{"compound": "monoclinic In₂GaBAlSb₅", "space_group": "C2, no. 5", "method": "PBEsol+D3", "remark": "doubtful: it includes the strain energy of another functional's geometry", "energy of mixing from In2Ga2AlSb5 and In2B2AlSb5 in the C2221 structure [meV/atom]": -10.10}